Computed values

L12 TiCo3 (Pm-3m) | PBEsol | net magnetic moment μ 0.66 Bohr magnetons per atom
CuAl2O4 (Fd-3m) | r2SCAN | density of states within about 0.4 eV of the Fermi energy 0.425 states/eV per atom | spin polarization near the Fermi level -96.56 % | largest local magnetic moment (spin contribution) 0.666 μB
orthorhombic Y6In5Ga (No. 65) | PET-OMat-S (machine-learned potential) | Voigt–Reuss–Hill shear modulus 19.28 GPa | Young's modulus (Voigt–Reuss–Hill average) 52.16 GPa | Poisson's ratio (Hill) 0.353 | longitudinal acoustic velocity (polycrystalline average) 3.682 km/s | shear sound speed (polycrystalline) 1.755 km/s | Debye characteristic temperature from elastic data 198.3 K
Ba2Au3Sn4Ge (P-4m2) | HSEsol | density of states within about 0.4 eV of the Fermi energy 0.325 states/eV per atom